Simulation summary

Within rev-vdW-DF2//r²SCAN+rVV10, the etch step (*N)SiF3 + COF2(g) → *N(COF) + SiF4(g) (COF2 breaking the last Si-N back bond; once the site has reacted with 2 HF; the site also has a dative bond) on β-Si₃N₄(0001) slab capped with 6.0 NH₂/nm² and 6.0 NH/nm² (in-plane cell area of 1.50 nm²) (remark: r2SCAN+rVV10 missed its lab check on barriers; a higher saddle may lie on the way; a lower path may exist; other bonds change too; the reference surface relaxed to a lower form; the saddle covers only a later part of the step) is found to have an Ea (from the adsorbed state) of 2.27 eV, a transition-state energy minus the sum of the isolated reactant energies of 1.92 eV and a largest forward energy span between any two states of the reaction profile, including desorption of 2.27 eV.

Within HSE06-D3(BJ)//r²SCAN+rVV10, the etch step (*O)SiF3 + HF(g) + iPrOH(g) → *OH + CH3(CH(CH3)(OH))(g) + SiF4(g) (HF breaking the last Si-O back bond, with iPrOH as the proton's relay; once the site has reacted with 1 HF) on hydroxylated low-quartz SiO₂(0001) with 9.7 geminal Si-OH per nm² (cell area 1.44 nm²) (remark: r2SCAN+rVV10 missed its lab check on barriers) is found to have an Ea from the adsorbed state of 1.34 eV, a relative energy of the transition state, with the separated reactants as zero of -0.06 eV, an activation energy of the reverse reaction, measured from the adsorbed products of 0.62 eV and an effective activation energy Ea,eff (largest uphill climb from any state to a later one, desorption included) of 1.34 eV.

The etch step (*Si)3Si(OH) + HCl(g) → (*Si)2SiCl(OH) + *SiH (HCl breaking the Si-Si back bond) on fully OH-capped Si(111) (1:1 ratio of OH to top-layer Si) (in-plane cell area of 1.15 nm²) was studied in HSE06-D3(BJ)//r²SCAN+rVV10 with a CCSD(T) cluster correction (remark: r2SCAN+rVV10 missed its lab check on barriers; a higher saddle may lie on the way; a lower path may exist; the saddle covers only a later part of the step), where its Ea (from the adsorbed state) equals 1.68 eV and its transition-state energy minus the sum of the isolated reactant energies equals 1.36 eV.